Calculated properties

Q: What does HSE06@PBE give for a (11$\bar{2}$0) thin film of AlGaPSb (film thickness ~8 Å, plane indexed on the ordered lattice)?
A: The IP is 5.37 eV.